Calculated properties

Compound; Case; Theory; Remark; Log10 of the rate constant of the reaction from the adsorbed state in s⁻¹ (250 °C)
amorphous SiO2 film surface with an areal OH density of 4.1/nm²; "reaction Ru(chd)(CO)3 → Ru(chd)(CO)2* + CO (Ru(chd)(CO)3 = tricarbonyl(1,3-cyclohexadiene)ruthenium) at a full inhibitor layer of butylphosphonic acid (bound by BuPO3H2 + OH* → PC4H10O3* + H2O; 3.4 per nm²), less one molecule per cell,, 1.45 nm² periodic slab, gas held at 10 Pa"; transition-state theory on optB88-vdW//r2SCAN+rVV10; "not checked against measurements; from a constrained structure, not a true saddle; one patch of a glass that a learned potential made; the slab has a lower form; with estimated vibrations"; -5.3